Calculated properties

At the DFT (r2SCAN) level, LaPb$_2$Bi$_2$ (Cmcm) shows a net magnetic moment μ of 0.0 μB/atom. According to r2SCAN+D4, a La$_4$Ir$_2$Te(0001) slab (R-3m) has a work function Φ of 2.5 eV.